Calculated properties

[binary-encounter-Bethe (BEB) theory on G0W0 levels//ωB97X-D3(BJ)] gaseous MoO2(OiPr), name: isopropoxodioxomolybdenum (remark: not checked against measurements): electron-impact ionization rate constant (Maxwellian EEDF, T_e = 2 eV) = 3e-16 m³/s, electron-impact ionization rate constant (Maxwellian EEDF, T_e = 3 eV) = 2.7e-15 m³/s, electron-impact ionization rate constant (Maxwellian EEDF, T_e = 5 eV) = 2e-14 m³/s, electron-impact ionization rate constant (Maxwellian EEDF, T_e = 10 eV) = 1.1e-13 m³/s